Task: estimate the r²SCAN result for CdMgO₂ in P3m1.
Answer: calculated max. energy gap near E_F 1.209 eV and calculated electronic gap between occupied and empty levels 1.209 eV